First-principles data

r2SCAN+rVV10 predicts that the etch step (*O)2SiF2 + F(g) → (*O)SiF3 + *O• (F• breaking the Si-O back bond, from the Si side; once the site has reacted with 1 HF) on crystalline SiO2 in the α-cristobalite form, (101) face, with 4.9 F atoms/nm² (1.63 nm² slab cell) (remark: not checked against measurements) has a ΔE_ads before reaction (negative if bound) of -0.14 eV, a reaction energy relative to the separated reactants of -0.87 eV and a reaction energy from the separated reactants to the product, at the best site found of -1.07 eV. DD-PBE0 gives interstitial O in amorphous InGaZnO4 (cooled at 3 K/ps) (at a site where it rests at charge 0 as a peroxide ion, with O bonded to Zn at 2.05 Å, In at 2.24 Å, In at 2.26 Å, and O bonded to In at 2.13 Å, In at 2.17 Å, Fermi level at the conduction band minimum, against ½O2) (remark: a learned potential made the glass; not checked against measurements, and a related check on crystals missed; one site in one model; includes a lasting rearrangement of the glass) a ΔEf (charge -2) of -1.69 eV. detailed balance with unit sticking on optB88-vdW//rev-vdW-DF2 predicts that adsorbed RuOF4 on Ru(0001) (remark: the same calculation in rev-vdW-DF2 missed its lab check on binding energies) has a log10 of the thermal desorption rate constant k_des in s⁻¹ at 200 °C of -32.0, a log10 of the thermal desorption rate constant k_des in s⁻¹ at 300 °C of -23.4 and a log10 of the thermal desorption rate constant k_des in s⁻¹ at 400 °C of -17.4. one-shot HSE06 on r2SCAN+rVV10 orbitals and geometries gives an m-HfO2 (111) slab in vacuum (P21/c, 8 cation layers) (pristine surface) (remark: this method missed its lab check; the k-mesh can miss a band edge) a bulk-referenced ionization potential (average of the two surfaces) of 8.13 eV.